DFT results

formula; space group; system; theory; remark; result
BiSbTe3; P2/m, No. 10; electrons in the conduction band; r2SCAN with spin–orbit coupling; The undoped crystal's own electrons and holes change the coefficient by 10 μV/K or more up to 10¹⁹ per cm³ at 300 K, up to 10¹⁹ at 600 K and up to 10²⁰ at 900 K, and the second set's often at heavier doping and lower temperature too. Those values, of which some even have their sign reversed, hang on the gap, and on giving electrons and holes the same relaxation time. r2SCAN usually makes a gap too narrow. HSE06 gives these bands a gap of 0.12 eV; "S (900 K, doping 1e+18 cm⁻³) 27 uV/K; S (900 K, doping 1e+19 cm⁻³) 8 uV/K"
Hg3ZrSe2Br6; P-3m1, No. 164; -; r2SCAN+rVV10; -; "main component V_zz of the EFG tensor at Hg -52.3 ×10²¹ V/m²; asymmetry parameter of the electric field gradient at Hg 0.15; magnitude of the Hg quadrupole coupling constant 490 MHz; highest nuclear quadrupole resonance frequency of mercury 246 MHz"
In2HfS3; P21/m, No. 11; holes in the valence band; HSE06 with spin–orbit coupling; -; S (600 K, doping 1e+18 cm⁻³) -12 uV/K
La5Au2Ge2; Cmce, No. 64; Mössbauer signal from 197Au nuclei; r2SCAN meta-GGA; -; "quadrupolar splitting for Au -0.47 mm/s; main component V_zz of the EFG tensor at Au -4.41 ×10²¹ V/m²; asymmetry parameter of the electric field gradient at Au 0.09"
YAgMgTe3; P21/m, No. 11; -; r2SCAN with spin–orbit coupling; The undoped crystal's own electrons and holes change the coefficient by 10 μV/K or more up to 10¹⁸ per cm³ at 600 K and up to 10¹⁹ at 900 K, and the second set's often at heavier doping and lower temperature too. Those values, of which some even have their sign reversed, hang on the gap, and on giving electrons and holes the same relaxation time. r2SCAN usually makes a gap too narrow. HSE06 gives these bands a gap of 0.89 eV; thermoelectric power of the undoped crystal along its second-best conducting axis at 600 K -1 uV/K
PbBiO2At; I4mm; -; r2SCAN shifted to the HSE06 gap; -; absorption threshold for vertical transitions at α = 10 μm⁻¹ 2.93 eV
Ti3Fe2Zn3; P-62m, No. 189; -; r2SCAN meta-GGA; -; mean spins by Hirshfeld partitioning (Fe) 1.69 μB
LaCoRuO6; P312, No. 149; -; r2SCAN meta-GGA; -; "spin wave stiffness D 256 meV Å²; A_exch 1.8 pJ/m"
KHgRhF6; Imma, No. 74; -; r2SCAN meta-GGA; -; "asymmetry parameter of the electric field gradient at K 0.27; main component V_zz of the EFG tensor at Hg 27.7 ×10²¹ V/m²; asymmetry parameter of the electric field gradient at Hg 0.39"
La6CoPtAu2; P21/c, No. 14; -; r2SCAN meta-GGA; -; "main component V_zz of the EFG tensor at Pt 9.36 ×10²¹ V/m²; asymmetry parameter of the electric field gradient at Pt 0.86"
KSn(SO4)F; P-1, No. 2; -; r2SCAN meta-GGA; -; "u_rms(S) along a at 298 K 0.130 angstrom; rms displacement of S along the b axis at 298 K 0.104 angstrom; rms displacement of S along c at 298 K 0.133 angstrom; u_rms(O) along a at 298 K 0.160 angstrom; rms displacement of O along the b axis at 298 K 0.150 angstrom; rms displacement of O along c at 298 K 0.174 angstrom"
Rb3TlOs2O8; P-3m1, No. 164; -; r2SCAN meta-GGA; -; "main component V_zz of the EFG tensor at Tl -3.18 ×10²¹ V/m²; asymmetry parameter of the electric field gradient at Tl 0.12; main component V_zz of the EFG tensor at Os -2.48 ×10²¹ V/m²; asymmetry parameter of the electric field gradient at Os 0.12; magnitude of the Os quadrupole coupling constant 51.7 MHz; highest nuclear quadrupole resonance frequency of osmium 25.9 MHz"
CaGe2O5; Pbam; Cl on O's site, site 4g at 0.16 0.06 0, in the growth that favours it most; r2SCAN with HSE06 band edges; further charges may be stable; formation energy (charge +1, Fermi level at VBM) -0.49 eV
SrCuCrSe3; Cmcm, No. 63; -; r2SCAN with spin–orbit coupling; -; "m_orb(Cr) for M ∥ b 0.001 μ_B; m_orb(Cr) for M ∥ a -0.004 μ_B"
TlHgIBr2; P21/m, No. 11; -; r2SCAN+rVV10; -; "asymmetry parameter of the electric field gradient at Tl 0.48; main component V_zz of the EFG tensor at Hg -29.1 ×10²¹ V/m²; asymmetry parameter of the electric field gradient at Hg 0.64; magnitude of the Hg quadrupole coupling constant 272 MHz; highest nuclear quadrupole resonance frequency of mercury 145 MHz"
cinnabar (HgS); -; -; r2SCAN+rVV10; -; "Hg root mean square displacement (1D RMSD) at 0 K 0.042 angstrom; S root mean square displacement (1D RMSD) at 0 K 0.056 angstrom"